Computed values

Crystal; Symmetry; Theory; E_f [eV atom⁻¹]
monoclinic K₄PbO₃; P2₁, no. 4; GGA-PBEsol; -1.22